DFT results

RuPdO2 (R-3m, No. 166)
functional: hybrid DFT (HSE06)
remark: doubtful: the cell is unstable against strain in DFT
elastic constant C11: -163.8 GPa
elastic constant C12: 523.8 GPa
elastic constant C13: 181.8 GPa
elastic constant C33: 622.9 GPa
elastic constant C44: 61.08 GPa

SrMg2Sb2O8 (R-3, No. 148)
functional: MACE-MPA-0 (machine-learned potential)
bulk modulus: 40 GPa